Simulation summary

Q: What does optB88-vdW//rev-vdW-DF2 give for the surface reaction CH3CHC(O)CHCCHC_ads → CH2CHC(O)CHCCHC_ads + H_ads on single-crystal Ru(0001) (remark: the same calculation in rev-vdW-DF2 missed its lab check)?
A: The activation barrier from the adsorbed reactant is 0.42 eV.

Task: estimate the ωB97M-V//ωB97X-D3(BJ) result for gaseous ZnMe(NMe2) (name: (dimethylamido)(methyl)zinc) (remark: the ion is at best metastable).
Answer: Zn 4s share of the extra electron's orbital in the relaxed anion 40 %, C 2p share of the extra electron's orbital in the relaxed anion 9 %, C 2s share of the extra electron's orbital in the relaxed anion 5 %, share of the extra electron's orbital in the relaxed anion that lies outside the free atoms' occupied shells 38 % and root-mean-square radius of the extra electron's orbital in the relaxed anion 2.5 Å

Task: estimate the ωB97M-V//r²SCAN+rVV10 result for the etch step F2(g) → F (on 1 Hf) + F (on 2 Hf) (F2 breaking its F-F bond) on clean monoclinic HfO2(-111) surface (1.31 nm² cell) (remark: not checked against measurements; other bonds change too).
Answer: reaction energy (from the separated reactants to the product) -3.43 eV

Task: estimate the r²SCAN result for Cu_{N} in tungsten mononitride (WN) in Pm-3m, cubic.
Answer: Bader charge of Cu 0.04 e, magnetic moment of Cu 0.0 μB, relaxation volume 5.5 Å³, shortest Cu-N distance 2.21 Å and shortest Cu-W distance 2.55 Å

Task: estimate the r²SCAN-D4//ωB97X-D3(BJ) result for the gas-phase dissociative ionization e⁻ + ScF3 → ScF2⁺ + F + 2 e⁻ (remark: not checked against measurements).
Answer: thermochemical threshold energy at 0 K 13.69 eV

Task: estimate the r²SCAN+rVV10 result for wurtzite-structure GaN with 25% of its cation sites occupied by Sc ((0001) film at -1% biaxial strain, one quasi-random Ga36Sc12N48 cell).
Answer: mean Born effective charge of Ga (perpendicular to c) 2.67 e, mean Born effective charge of Ga (along c) 2.79 e, mean Born effective charge of Sc (perpendicular to c) 3.04 e, mean Born effective charge of Sc (along c) 3.25 e, mean Born effective charge of N (perpendicular to c) -2.76 e and mean Born effective charge of N (along c) -2.90 e

Task: estimate the B2GP-PLYP-D3(BJ)//ωB97X-D3(BJ) result for the gas-phase dissociation Mo(NtBu)2(NH2) → Mo(NtBu)(NH2) + NtBu (remark: not checked against measurements).
Answer: bond dissociation energy at 0 K 5.21 eV

Q: What does r²SCAN+rVV10 give for N/Ir(111) at 0.25 ML coverage (remark: the added element's arrangement is assumed)?
A: The d-band centre of top-layer Ir relative to the Fermi level is -2.42 eV.